Computed values

[ωB97M-V//ωB97X-D3(BJ)] H atom loss from gas-phase ScH2⁻ to give ScH⁻ (remark: not checked against measurements; spin-contaminated): dissociation energy at 0 K = 2.76 eV
[ωB97M-V//ωB97X-D3(BJ)] the gas-phase dissociation YBr3⁺ → YBr2⁺ + Br (remark: not checked against measurements): dissociation energy at 0 K = 1.28 eV
[ωB97M-V//ωB97X-D3(BJ)] the gas-phase dissociation In(vinyl)2⁺ → In(vinyl)⁺ + C2H3 (remark: not checked against measurements): dissociation energy at 0 K = 2.99 eV
[ωB97M-V//ωB97X-D3(BJ)] the gas-phase dissociation TaMe⁺ → Ta⁺ + CH3 (remark: not checked against measurements; an atom's spin-orbit lowering may be too small): dissociation energy at 0 K = 3.18 eV